Simulation summary

* Pd4NiCuSn2 (Pmmm), Pt substituting for Pd (site 1 of 3), 6.25% Pt: r2SCAN meta-GGA lattice constant a 3.892 Å, lattice constant b 4.027 Å, lattice constant c 7.717 Å, mean distance from the doped site to its 12 nearest neighbours 2.778 Å, change in volume per atom 0.070 %
* Ni5Hg (Cmmm): HSE06 hybrid DFT (remark: doubtful: the cell isn't fully relaxed) computed band gap 0.0 eV
* Ti5Nb2 (C2/c), (0 0 1) surface plane, 10.7 Å film: DFT (PBEsol) (remark: doubtful: the cells may differ in a second way, such as a distortion that only some of them made, so their differences needn't come from the stated change) work function 3.7 eV
* Fe5Co5PtNi (Imm2), neutral Co vacancy defect (Vac_Co) (site 2 of 5), 24-atom cell, from the pure elements: PET-OMat-S (machine-learned potential) defect formation energy 1.3 eV
* BeZnSi2P4 (I-4), Cd-for-Zn substitution (Cd_Zn), 1 in 5: DFT (PBEsol) substitution energy 0.7 eV
* NbCo3 (Fmmm): DFT (PBEsol) density of states within about 0.4 eV of the Fermi level 1.234 states/eV per atom, spin polarisation near the Fermi level -26.12 %, largest spin moment on one atom 0.871 μB
* TaNbN (P21/m), (010) surface, 9.3 Å film: HSE12 computed band gap 0.0 eV
* In4SnTe5 (I4/mmm), (1 0 0) surface plane, 8.8 Å film: HSE06 hybrid DFT computed band gap 0.0 eV
* ordered Y2Hf0.5Zr0.5O5 (P-1), Cl-for-O substitution (Cl_O) (site 4 of 5), 1 in 20: DFT (PBEsol) computed widest gap near the Fermi level 3.936 eV, computed gap between filled and empty levels 0.000 eV
* FeCo2Pt (P4mm), (1 1 0) surface plane, 7.4 Å film: r2SCAN meta-GGA (remark: doubtful: it includes the strain energy of another functional's geometry) surface energy 2.3 J/m2
* ScAuZnAl (F-43m), (1 1 0) surface plane, 11.4 Å film: optB88-vdW density of states within about 0.2 eV of the Fermi level 0.425 states/eV per atom
* VRh2Pt (Ama2): DFT (PBEsol) energy of formation -0.5 eV/atom
* skutterudite BaRu4Sb12: r2SCAN meta-GGA lattice constant a 9.379 Å; vs observed: a = 9.315 Å (filled skutterudite)
* PtPd3Se8 (C2/m), freestanding sheet, 2 layers: r²SCAN+D3(BJ) density of states within about 0.2 eV of the Fermi level 0.335 states/eV per atom
* MgZn2O3 (Pmn2_1), neutral Mg vacancy defect (Vac_Mg), 48-atom cell, from the pure elements: mBEEF (remark: doubtful: it includes the strain energy of another functional's geometry) defect formation energy 8.7 eV
* Ba2Sr2RhAu (P-4m2): PET-OMat-S (machine-learned potential) highest zone-centre vibration of the computed cell 120.3 cm⁻¹
* SrAu4In (F-43m): DFT (PBEsol) (remark: doubtful: two programs disagree under PBEsol) refractive index at 193 nm 1.366
* Ag2PdO2 (Immm), (010) surface, 4.5 Å film: HSE06 hybrid DFT ionization energy 5.6 eV
* MgTl2SiTe4 (I-42m): r2SCAN meta-GGA volume 32 Å³/atom
* Ti4Mo (I4/m), (1 0 0) surface plane, 10.7 Å film: PET-OMat-S (machine-learned potential) surface energy 2.1 J/m2
* ordered Hf0.5Zr0.5S2 (P2/m): HSE06+D3 energy of mixing from HfS2 and ZrS2 in the R-3m structure 1.102 meV/atom
* Bi3GaS3Te2Se (Pm): MACE-MPA-0 (machine-learned potential) (remark: doubtful: it includes the strain energy of another functional's geometry) energy of mixing from Bi3GaS3Te3 and Bi3GaS3Se3 in the Pm structure -4.905 meV/atom
* ordered GeSe0.25Te0.75 (Cm), neutral Se on the Te site (Se_Te) (site 1 of 2), 24-atom cell, from the pure elements: PET-OMat-S (machine-learned potential) defect formation energy -0.2 eV
* filled skutterudite SrRu4Sb12, Ge-for-Sb substitution (Ge_Sb), 1 in 24: HSE06 hybrid DFT substitution energy 0.7 eV